First-principles data

C8H10Sb2 in P2_1/c / CHGNet 0.3.0+D3(BJ) (machine-learned potential) (remark: doubtful: it relaxed to a cell whose proportions differ from the given one's by over 8%; without LO-TO splitting) / highest zone-center phonon frequency: 2955 cm⁻¹
BaCu2InS4 in I-42m / r²SCAN / density: 4.727 g/cm³ / mean distance to the nearest neighbour: 2.501 Å / lattice constant a: 6.543 Å / lattice constant c: 8.329 Å / mean distance from the In site to its 4 nearest neighbours: 2.480 Å
Ba2SrSb2 in P-3m1 / HSE / volume: 42.8 Å³ per atom
ordered Mg0.2Hg0.2Zn0.6Te in Imm2 / r²SCAN / volume: 30.9 Å³ per atom
Fe2Pt3Cu2 in C2/m / MACE-MPA-0 (machine-learned potential) / formation energy: -0.14 eV per atom
MoNi4 in I4/m, ε_[110] = +1.5%, uniaxial / WC / density of states within about 0.2 eV of the Fermi level: 1.026 states/eV per atom
ZrSiTe, 2D sheet, uniaxial Δa/a0 = +3% at fixed transverse dimensions, with a the shortest lattice vector / HSE03 / work function: 5.22 eV
CdNi4Ga3 in R-3m / MACE-MPA-0 (machine-learned potential) / volume: 13.2 Å³ per atom
AlTeF in P-1 / optPBE-vdW / volume: 23.8 Å³ per atom
Mn8Ge in I4/mmm / r²SCAN / lattice constant a: 7.450 Å / lattice constant c: 3.512 Å / density: 8.725 g/cm³ / mean distance to the nearest neighbour: 2.357 Å
NaTbO2 in R-3m / HSE / theoretical band gap: 4.51 eV
ordered Mg0.25Cd0.75S0.5Se0.5 in R3m, (0001) in-plane biaxial strain of +3%, no out-of-plane cell relaxation / TPSSh / theoretical band gap: 0.97 eV